DFT results

| Compound | Symmetry | Case | Method | Valence band maximum below the vacuum level [eV] |
|---|---|---|---|---|
| orthorhombic Sn3O4 | Pbam, orthorhombic | (1 0 0)-oriented surface, 7.3 Å thick | r²SCAN | 5.5 |
| Ga3P2As | Cc | (010) surface, 5.8 Å film | PBEsol | 5.3 |
| rhombohedral ThOHCl | R-3m, rhombohedral | two-dimensional crystal, 2 layers thick | TM | 7.8 |
| rhombohedral AlYCO | R-3m, rhombohedral | (11-20)-oriented surface, 5.2 Å thick | r2SCAN+D3(BJ)-ATM | 3.3 |
| orthorhombic ZrSSe | Pnma, orthorhombic | (0 1 0)-oriented surface, 7.7 Å thick | r²SCAN | 5.8 |
| monoclinic MoTaSe4 | Cm, monoclinic | two-dimensional crystal, 2 layers thick | r2SCAN+D3(BJ) | 5.4 |
| TiS3 | Cmcm | sheet, 3 layers | HISS | 6.0 |
| Cd2STe | Pmn21 | (100) surface, 8.7 Å film | HSEsol | 6.2 |
| monoclinic BiCuO2 | C2/m, monoclinic | (0 1 0)-oriented surface, 5.4 Å thick | HISS | 5.6 |
| tetragonal ordered Hg0.5Zn0.5Te | I-42d, tetragonal | (1 1 0)-oriented surface, 8.9 Å thick | LDA | 5.2 |
| orthorhombic BaSrCdPBi | Cmc2_1, orthorhombic | (1 0 0)-oriented surface, 9.2 Å thick | HISS | 3.7 |
| tetragonal AuAgFr2Cl6 | I4/mmm, tetragonal | (1 0 0)-oriented surface, 10.9 Å thick | HSE06 | 7.0 |